Calculated properties

At the r²SCAN level, LaNi2Pt3 (space group Cmmm) (remark: doubtful: it includes the strain energy of another functional's geometry) shows an E_mix (ref. LaNi5 and LaPt5, both P6/mmm) of -71.76 meV/atom.